DFT results

[r2SCAN] wurtzite beryllium oxide (space group P6₃mc), W at the Be position (W_Be): Bader charge on W for defect charge state q = -3 = -0.72 e